Simulation summary

According to r2SCAN+rVV10, a free-standing (100) film of 6 cation layers cut from cubic (fluorite, Fm-3m) CeO2 (with 1 × (O replaced by 2 F) on each face per 29 Å² cell) (remark: not checked against measurements) has a mean bond distance from surface F to its 2 nearest-neighbor cations of 2.31 Å, a ⟨q_Bader⟩ of surface F_2c of -0.73 e, a mean bond distance from surface O to its 2 nearest-neighbor cations of 2.09 Å, a ⟨q_Bader⟩ of surface O_2c of -1.00 e, a mean bond distance from surface O to its 4 nearest-neighbor cations of 2.42 Å and a ⟨q_Bader⟩ of surface O_4c of -1.21 e.